DFT results

Within an optimally tuned hybrid (PBE-based), BaPdS2 (I41/amd) is found to have a tuned fraction of short-range exact exchange of 24.5 % and a WF spread Ω for the orbital used to tune the hybrid of 2.67 Å². BeGa2Al2O7 (#4) was studied in DFT-r2SCAN, where its compression modulus equals 222 GPa. RhPtB2 (#12) was studied in DFT-r2SCAN, where its ΔHf equals -0.16 eV per atom. NiSi (#129) was studied in DFT-r2SCAN, where its volumetric mass density equals 6.34 g cm⁻³, its energy above the convex hull of competing phases equals 64 meV per atom, its crystal binding energy relative to isolated atoms equals 5.07 eV per atom and its DOS at EF equals 0.27 per eV per atom. Experimentally, NiSi (B31 (MnP type), Pnma) has a density of 5.86 g/cm³.